Calculated properties

1. Cs$_2$Nd$_2$PaSe$_6$ (C2/m, no. 12): r²SCAN+rVV10 Pa-site m$_{spin}$ magnitude (incl. SOC, excl. 4f moments) 0.93 μ_B, total spin moment without the 4f contribution (with SOC) 0.95 μB per formula unit
2. LiPm$_2$OsO$_6$ (P2$_1$/c, no. 14): DFT-r2SCAN Os-site m$_{spin}$ magnitude (incl. SOC, excl. 4f moments) 1.31 μ_B
3. Pr$_5$CuBi$_3$ (P6$_3$/mcm, no. 193): r²SCAN+rVV10 Pr-site m$_{spin}$ magnitude (incl. SOC, excl. 4f moments) 0.11 μ_B, total spin moment without the 4f contribution (with SOC) 1.10 μB per formula unit
4. double perovskite NaSm$_2$IrO$_6$: DFT-r2SCAN Ir-site m$_{spin}$ magnitude (incl. SOC, excl. 4f moments) 0.74 μ_B
5. Rb$_2$SmPuTe$_4$ (P2/m, no. 10): r²SCAN+rVV10 Pu-site m$_{spin}$ magnitude (incl. SOC, excl. 4f moments) 4.80 μ_B
6. Sm$_2$NiSnO$_6$ (P2$_1$/c, no. 14): r²SCAN+U Ni-site m$_{spin}$ magnitude (incl. SOC, excl. 4f moments) 1.72 μ_B
7. AuNi4Tm (F-43m, No. 216): DFT-r2SCAN Ni-site m$_{spin}$ magnitude (incl. SOC, excl. 4f moments) 0.33 μ_B, total spin moment without the 4f contribution (with SOC) 1.07 μB per formula unit
8. SmCoSb$_2$ (P4/nmm, no. 129): DFT-r2SCAN Co-site m$_{spin}$ magnitude (incl. SOC, excl. 4f moments) 1.37 μ_B
9. Ba$_2$SmUO$_6$ (I4/m, no. 87): r²SCAN+U U-site m$_{spin}$ magnitude (incl. SOC, excl. 4f moments) 0.89 μ_B
10. Sm2MgIrO6 (P21/c): DFT-r2SCAN Ir-site m$_{spin}$ magnitude (incl. SOC, excl. 4f moments) 0.28 μ_B
11. NdScSb (I4/mmm): r²SCAN+rVV10 Sc-site m$_{spin}$ magnitude (incl. SOC, excl. 4f moments) 0.52 μ_B
12. Pr$_2$NpO$_6$ (Pnnm, no. 58): DFT-r2SCAN Np-site m$_{spin}$ magnitude (incl. SOC, excl. 4f moments) 0.93 μ_B, total spin moment without the 4f contribution (with SOC) 0.94 μB per formula unit